DFT results

isolated slab of 6 cation layers cleaved from bulk rutile GeO2 (P42/mnm) along the (100) plane, 2×2 cell, with 5 H2O taken up on each face per 51 Å² cell
functional: r2SCAN+rVV10
remark: not checked against measurements
mean cation q_Bader (cation layer 1 from the surface, two-face average): 2.58 e
mean cation q_Bader (cation layer 2 from the surface, two-face average): 2.59 e
mean cation q_Bader (cation layer 3 from the surface, two-face average): 2.59 e